Computed values

Within r2SCAN meta-GGA, the (41-50) facet of Au6SnGe3Si6P12 [R3m] (remark: perhaps lowered by a distortion) is found to have a surface energy γ of 0.9 J m⁻².
Within r2SCAN meta-GGA, the (11-20) facet of Si2B7P7 [R3m] is found to have a surface energy γ of 2.0 J m⁻².
Within r2SCAN+rVV10, the (105) facet of Zn4SbAsI2 [I-42m] is found to have a surface energy γ of 0.4 J m⁻².
Within r2SCAN meta-GGA, the (100) facet of NdLuSc2O6 [Pmc2_1] is found to have a surface energy γ of 1.3 J m⁻².
The (110) facet of Sr21La6O26 [I4/mmm] was studied in r2SCAN meta-GGA, where its surface energy γ equals 0.5 J m⁻².
The (201) surface of FeSbO3 [Cmc21] was studied in r2SCAN+U (remark: may be polar), where its surface energy γ equals 0.7 J m⁻².
The (20-21) facet of CsIn2Sb2 [P-3m1] was studied in r2SCAN+rVV10, where its surface energy γ equals 0.3 J m⁻².
Within r2SCAN meta-GGA, the (100) surface of Ti5SiSb2 [I4/mcm] is found to have a surface energy γ of 1.5 J m⁻².
The (110) surface of Li2CdAl [F-43m] was studied in r2SCAN meta-GGA, where its surface energy γ equals 0.9 J m⁻².
Within DFT (PBEsol), the (001) facet of La2Nb12W3O37 [C2/m] is found to have a surface energy γ of 0.7 J m⁻².
Within DFT (PBEsol), the (101) facet of ScHfB4 [Immm] is found to have a surface energy γ of 3.5 J m⁻².
Within r2SCAN meta-GGA, the (111) facet of TaAlSi [Fdd2] is found to have a surface energy γ of 2.0 J m⁻².
Within DFT-LDA, the (331) facet of ErHg2In [Fm-3m] is found to have a surface energy γ of 0.8 J m⁻².
The (110) facet of Cu12FeAl3S16 [I-43m] was studied in r2SCAN meta-GGA, where its surface energy γ equals 0.6 J m⁻².
Within r2SCAN+rVV10, the (101) facet of Mg2Cu2SnGe [P-4m2] is found to have a surface energy γ of 1.2 J m⁻².
Within r2SCAN meta-GGA, the (102) facet of Al2CS [I-42d] is found to have a surface energy γ of 1.7 J m⁻².
Within DFT (PBEsol), the (011) facet of Ca2ReC2 [Pnma] is found to have a surface energy γ of 1.0 J m⁻².
Within r2SCAN meta-GGA, the (001) facet of Cu3In2GaSe6 [C2] is found to have a surface energy γ of 0.4 J m⁻².
The (20-1) surface of Cu2B2TeSe3 [P21] was studied in r2SCAN meta-GGA, where its surface energy γ equals 0.3 J m⁻².
The (113) surface of CuAu-ordered CuGaS2 [P-4m2] was studied in r2SCAN meta-GGA, where its surface energy γ equals 0.6 J m⁻².
Within r2SCAN meta-GGA, the (110) facet of Li2LaGaSe4 [I-42m] is found to have a surface energy γ of 0.5 J m⁻².
The (013) surface of CsKIn2Sb8 [Pmn21] was studied in r2SCAN+rVV10 (remark: may be polar), where its surface energy γ equals 0.5 J m⁻².
The (051) surface of CuMgHg2GaTe5 [C2] was studied in r2SCAN meta-GGA, where its surface energy γ equals 0.3 J m⁻².
Within r2SCAN meta-GGA, the (010) surface of Sc4Ga4Ti7GeNb4Sb4O48 [Cm] is found to have a surface energy γ of 1.0 J m⁻².
Within r2SCAN+rVV10, the (21-30) facet of wurtzite GaSb is found to have a surface energy γ of 0.6 J m⁻².
The (0001) surface of V2Mo3 [R-3m] was studied in r2SCAN meta-GGA, where its surface energy γ equals 3.3 J m⁻².
The (010) facet of Cd3Te2S [Cc] was studied in r2SCAN meta-GGA, where its surface energy γ equals 0.3 J m⁻².
Within r2SCAN meta-GGA, the (11-23) facet of Ca3Mg6Ge2Si3 [P6_3/m] is found to have a surface energy γ of 0.9 J m⁻².
Within r2SCAN meta-GGA, the (10-10) facet of 4H-InN is found to have a surface energy γ of 1.6 J m⁻².
The (301) facet of CuReO4 [I-4] was studied in r2SCAN+U, where its surface energy γ equals 0.2 J m⁻².
The (02-21) facet of IrAlSi6 [R-3] was studied in r2SCAN meta-GGA, where its surface energy γ equals 0.2 J m⁻².
The (100) facet of Co3NiB2 [Pma2] was studied in r2SCAN meta-GGA, where its surface energy γ equals 2.8 J m⁻².